formula  case  theory  remark  result
Si(100)-(2×1), with one F on each dimer atom  etch step (*Si)2(*SiF)Si• + CF4(g) → (*Si)2(*SiF)SiF + CF3(g) (the dangling bond taking F from CF4), 1.18 nm² cell  HSE06-D3(BJ)//r2SCAN+rVV10 with a ωB97M-V cluster correction  r2SCAN+rVV10 missed its lab check on barriers; semilocal DFT tends to lower or remove radicals' barriers  activation energy Ea, referenced to the adsorbed state 1.54 eV; TS energy relative to separated reactants 1.38 eV; activation energy of the reverse reaction, measured from the adsorbed products 1.66 eV; overall activation energy with desorption included, taken as the largest climb from any state to a later one 1.54 eV
(110) surface of germanium with every outermost atom terminated by a single hydrogen atom  etch step (*Ge)(*GeH)2GeH + HF(g) + H2O(g) → (*Ge)(*GeH)GeHF + *GeH2 + H2O(g) (HF breaking the Ge-Ge chain bond, with H2O as the proton's relay), in-plane cell area of 1.36 nm²  r2SCAN+rVV10  this method missed its lab check on barriers; a lower path may exist  forward barrier from the adsorbed state 2.08 eV; barrier height relative to the separated reactants 1.36 eV; activation energy of the reverse reaction starting from the adsorbed products 1.12 eV
bare anatase TiO2(101) surface  ligand transfer O* + Hhfac → O-H* + hfac*, which hands hfac to a top Ti atom (originally bonded to 5 O), cell area 1.55 nm²  ωB97M-V//r2SCAN+rVV10  not checked against measurements  activation energy Ea, referenced to the adsorbed state 0.15 eV; TS energy relative to separated reactants -0.97 eV; backward reaction barrier 0.24 eV; maximum energy climb along the reaction path, from any state to a later one 0.15 eV
amorphous SiO2 surface with an OH density of 4.1 nm⁻²  etch step (*O)2SiF2 + HF(g) + HF(g) → (*O)SiF3 + *OH + HF(g) (HF breaking the Si-O back bond, with a second HF as the proton's relay; once the site has reacted with 1 HF), Si site with initial d(Si–F) = 1.57, 1.58 Å and d(Si–O) = 1.59, 1.61 Å, 1.45 nm² supercell  ωB97M-V//r2SCAN+rVV10 with a CCSD(T) cluster correction  r2SCAN+rVV10 missed its lab check on barriers; one patch of a glass that a learned potential made; one site of one small amorphous model; the surface is metastable, as it has a lower form  activation energy Ea, referenced to the adsorbed state 1.49 eV; TS energy relative to separated reactants 0.33 eV; activation energy of the reverse reaction, measured from the adsorbed products 1.41 eV
a-HfAl2O5  reaction Al-O + H2O → Al-OH + H-O of one molecule with one Al-O bond, attack at Al with 4 O nearest neighbors, breaking a typical 1.75 Å bond to O, which has 1 Al and 2 Hf neighbors and bond angles of 96° and 126° with that bond  rev-vdW-DF2 on r2SCAN+rVV10 geometries  barely checked against measurements; a learned potential made the glass; other bonds change too; probably about 0.2 eV too low, to judge by coupled cluster on molecules; the search is unsure in glasses with a metal; the attacked bond doesn't fully break  transition-state energy above the molecule's lowest state beside the bond 0.85 eV
bare TiN(100) surface  reaction hexyne → C6H10* (in which its C bonds to the surface's N; hexyne = 3-hexyne), supercell area of 1.16 nm²  rev-vdW-DF2//r2SCAN+rVV10  r2SCAN+rVV10 missed its lab check on barriers  activation energy Ea referenced to the adsorbed state 0.82 eV; TS energy relative to separated reactants 0.07 eV
(001)-(2×1) surface of Si with a Ge surface layer one atom thick, clean away from the reaction site  reaction H* + H* → H2(g) (recombinative desorption) at the two atoms of one dimer (Ge-H and Ge-H), surface supercell of 2.36 nm²  HSE06-D3(BJ)//r2SCAN+rVV10  r2SCAN+rVV10 missed its lab check on barriers; a higher saddle may lie on the way; other bonds change too; the surface rearranged as it relaxed  activation energy 2.02 eV; reverse reaction barrier relative to the adsorbed product state 0.88 eV
Ge(001) 2×1 surface without co-adsorbates  reaction H* + H* → H2(g) (recombinative desorption) at the two atoms of one dimer (Ge-H and Sn-H), surface supercell of 2.56 nm²  r2SCAN+rVV10  this method missed its lab check on barriers; the surface rearranged as it relaxed  activation energy 1.55 eV; reverse reaction barrier relative to the adsorbed product state 0.76 eV
4H-SiC(0001):H surface  reaction NH2(g) + H* → NH3(g) (abstraction by a radical) at a surface Si atom, simulation cell of area 0.98 nm²  r2SCAN+rVV10  this method missed its lab check on barriers  forward barrier from the adsorbed state 0.02 eV; ETS relative to the separated reactants -0.11 eV; reverse barrier height measured from the adsorbed product state 0.91 eV; effective barrier with desorption included (largest climb from any state to a later one along the reaction path) 0.13 eV
otherwise H-covered Si(001)-2×1, with one As atom in the nearest like top site that isn't bonded to the site  reaction SiHCl3(g) → SiHCl2* + Cl* (dissociative adsorption) at the two atoms of one dimer (bare Si and bare Si), no H on As, 2.36 nm² cell  rev-vdW-DF2//r2SCAN+rVV10  r2SCAN+rVV10 missed its lab check on barriers  Ea (relative to the adsorbed state) 0.20 eV; transition state energy with respect to the isolated reactants -0.19 eV; backward reaction barrier 2.10 eV; overall barrier height, largest energy difference between any state and a later, higher one 0.20 eV
bare C54 TiSi2(001) surface  reaction Hf(OiPr)4 → C12H27HfO4* + H* (by C-H scission; Hf(OiPr)4 = tetraisopropoxohafnium), supercell area of 1.57 nm²  optB88-vdW//r2SCAN+rVV10  r2SCAN+rVV10 missed its lab check on barriers; includes a rearrangement of the surface; the slab has a lower form  activation energy Ea referenced to the adsorbed state 1.11 eV
pristine monoclinic HfO2(001)  etch step ClF3(g) → ClF (near the surface, with no covalent bond to it) + F (on 1 Hf and 1 O) + F (on 2 Hf) (ClF3 breaking its Cl-F bond), cell area 1.06 nm²  r2SCAN+rVV10  not checked against measurements; no saddle was found; the surface is metastable, as it has a lower form  ETS − EIS 0.00 eV
β-Si3N4(0001) with 6.0 NH2 and 6.0 NH per nm²  etch step (*N)2(*NH)SiF + H2S(g) → (*N)2SiF(SH)···*NH2 (H2S adding across the Si-N back bond (to *NH)), 1.50 nm² cell  rev-vdW-DF2//r2SCAN+rVV10  r2SCAN+rVV10 missed its lab check on barriers  forward barrier from the adsorbed state 1.30 eV; barrier height relative to the separated reactants 1.02 eV; reverse energy barrier ΔE‡ relative to an intermediate 0.69 eV; ΔE‡_overall (maximum of Ej − Ei with state j after state i) 1.30 eV
MgCl2(10-14)  ligand transfer Cl* + Hacac → acac* + HCl, which hands acac to a top Mg atom (originally bonded to 5 Cl), 1.56 nm² cell  rev-vdW-DF2//r2SCAN+rVV10  r2SCAN+rVV10 missed its lab check on barriers; a higher saddle may lie on the way; a lower path may exist; the saddle may be that of another motion  activation energy Ea, referenced to the adsorbed state 1.47 eV; TS energy relative to separated reactants 0.33 eV; activation energy of the reverse reaction, measured from the adsorbed products 0.12 eV
clean copper (111) surface  reaction [C4H9N]H* + RuO4 → [C4H9N]ORuO2(OH)* at a full inhibitor layer of butylamine (bound by BuNH2 → C4H10N* + ½ H2; 6.1 per nm²), supercell area of 1.48 nm²  r2SCAN+rVV10  not checked against measurements; an unconfirmed saddle; the adsorbed precursor is ionized, so this holds only at about one per cell  activation energy Ea referenced to the adsorbed state 1.31 eV
hydroxylated m-ZrO2(-111) with 4.5 bridging OH groups per nm²  reaction O-Zr(C5H5)(NMe2)2* → O-Zr(C5H5)(NMeCH2)* + HNMe2 (hydrogen transfer between ligands; following O-H* + ZrCp(NMe2)3 → O-Zr(C5H5)(NMe2)2* + HNMe2; the grafted Zr is bonded to two O of the surface), surface supercell of 1.33 nm²  ωB97M-V//r2SCAN+rVV10  not checked against measurements  activation energy 2.24 eV; reverse reaction barrier relative to the adsorbed product state 0.46 eV; overall reaction barrier, maximum energy rise from any state to a subsequent state, including product desorption 2.47 eV
Au(111) bearing 3.4 terrace Br per nm²  etch step *AuBr + *Br → AuBr2(g) (the Au is an adatom, and takes Br from the terrace), cell area 1.16 nm²  rev-vdW-DF2//r2SCAN+rVV10  not checked against measurements  activation energy 0.02 eV; activation energy of the reverse reaction, measured from the adsorbed products 0.52 eV
fluorinated (10-10) facet of wurtzite-phase ZnO carrying 11.9 F per square nanometre  ligand transfer F* + Hacac → acac* + HF, which hands acac to a top Zn atom (originally bonded to 4 F and 1 O), cell area 1.34 nm²  rev-vdW-DF2//r2SCAN+rVV10  r2SCAN+rVV10 missed its lab check on barriers; a higher saddle may lie on the way; the surface is metastable, as it has a lower form  activation energy Ea, referenced to the adsorbed state 0.58 eV; TS energy relative to separated reactants -0.37 eV; activation energy of the reverse reaction, measured from the adsorbed products 0.02 eV; overall activation energy with desorption included, taken as the largest climb from any state to a later one 0.65 eV
hydrogenated a-SiCN containing 21 atom % H (Si46N32C26H28 supercell)  reaction Si-C + NH3 → Si-NH2 + H-C of one molecule with one Si-C bond, at the bond with the most stable TS found  PBE0-D3(BJ) on r2SCAN+rVV10 geometries  barely checked against measurements; the glass is a bond-switching model; this glass's gap and easiest reactions may be those of defects; probably about 0.2 eV too low, to judge by coupled cluster on molecules  transition-state energy above the molecule's lowest state beside the bond 0.54 eV
GaAs(001)-β2(2×4), clean  reaction H2S(g) → SH* + H* (dissociative adsorption; SH goes to the Ga atom and H to the As atom) at a threefold atom at the trench's edge and the dimer atom that it bears (bare Ga and bare As), surface supercell of 2.55 nm²  ωB97M-V//r2SCAN+rVV10  r2SCAN+rVV10 missed its lab check on barriers  Ea (relative to the adsorbed state) 0.97 eV; transition state energy with respect to the isolated reactants 0.24 eV; backward reaction barrier 1.37 eV
bare amorphous Al2O3  ligand transfer O* + CCl4 → O-CCl3* + Cl*, which hands Cl to a top Al atom (originally bonded to 3 O), 1.11 nm² cell  r2SCAN+rVV10  not checked against measurements; one patch of a glass that a learned potential made  activation energy Ea, referenced to the adsorbed state 0.50 eV; TS energy relative to separated reactants -0.17 eV; backward reaction barrier 2.32 eV; maximum energy climb along the reaction path, from any state to a later one 0.50 eV
bare Mo(110)  reaction OctPO3H2 → C8H18O3P* + H* (by O-H scission; OctPO3H2 = octylphosphonic acid), 1.54 nm² cell  rev-vdW-DF2//r2SCAN+rVV10  r2SCAN+rVV10 missed its lab check on barriers; crowded by its periodic images  activation energy Ea referenced to the adsorbed state 0.13 eV; TS energy relative to separated reactants -2.00 eV
Cu2O(100) with bridging OH at an areal density of 5.6/nm², standing in for copper's native oxide  reaction O-H* + Ru(C6H6)(chd) → O-Ru(chd)(C6H6·H)* (Ru(C6H6)(chd) = (benzene)(1,3-cyclohexadiene)ruthenium), supercell area of 1.43 nm²  rev-vdW-DF2//r2SCAN+rVV10  r2SCAN+rVV10 missed its lab check on barriers; a lower path may exist  activation energy Ea referenced to the adsorbed state 1.74 eV; TS energy relative to separated reactants 1.00 eV
a-Si2N2O with NH2, OH and NH surface densities of 1.7, 3.4 and 3.4 nm⁻²  reaction N-H* + PCl3 → N-PCl2* + HCl, supercell area of 1.18 nm²  optB88-vdW//r2SCAN+rVV10  r2SCAN+rVV10 missed its lab check on barriers; its edge-sharing tetrahedra may be unusually reactive; one patch of a glass that a learned potential made; the saddle covers only part of the step; the slab has a lower form  activation energy Ea referenced to the adsorbed state 0.90 eV; TS energy relative to separated reactants 0.23 eV
bare tetragonal W2N(001), of the β-Mo2N type  reaction aniline → NHPh* + H* (by N-H scission, on the surface's metal atoms), supercell area of 1.46 nm²  optB88-vdW//r2SCAN+rVV10  r2SCAN+rVV10 missed its lab check on barriers; its electronic state is in doubt; the slab has a lower form  activation energy Ea referenced to the adsorbed state 0.97 eV; TS energy relative to separated reactants -2.01 eV
GaN (10-10) (clean, 1 Al in nearest like top-layer site not bonded to reaction site)  reaction NH3(g) → NH2* + H* (dissociative adsorption; NH2 goes to the Ga atom and H to the N atom) at two bonded surface atoms (bare Ga and bare N), surface supercell of 1.32 nm²  r2SCAN+rVV10  this method missed its lab check on barriers; a higher saddle may lie on the way; the adsorbed state is at another site  Ea (relative to the adsorbed state) 1.22 eV
bare bixbyite In2O3(111) slab  etch step CH3Cl(g) → CH3 (on 1 O) + Cl (on 2 In) (CH3Cl breaking its C-Cl bond), in-plane cell area of 1.78 nm²  RPBE//r2SCAN+rVV10  not checked against measurements  forward barrier from the adsorbed state 1.68 eV; barrier height relative to the separated reactants 1.58 eV; ΔE‡_rev 2.62 eV